Simulation summary

Zn_i in tellurobismuthite (dibismuth tritelluride) was studied in r2SCAN+rVV10, where its QTAIM charge of the Zn atom with the defect in the +2 charge state equals 0.56 e.
Within r2SCAN+rVV10, a top Zn atom (originally bonded to 4 Cl) carrying 2 Me2amd (the surface has 2 Cl fewer; Me2amd = N,N'-dimethylacetamidinate) on δ-ZnCl2(100) (1.82 nm² cell) (remark: a state may be metastable) is found to have a Bader partial charge on the zinc atom of 1.22 e, a Q_Bader(ligands, total) of -1.03 e, a Zn atom outward displacement of 0.56 Å, a shortest Zn-surface bond distance, d_min of 2.35 Å and a number of remaining Zn–surface bonds of 2.
Within r2SCAN, Zn_Hf in hafnium zirconate in P2_1 (chemically ordered alloy) is found to have a QTAIM charge of the Zn atom with the defect in the +2 charge state of 1.39 e.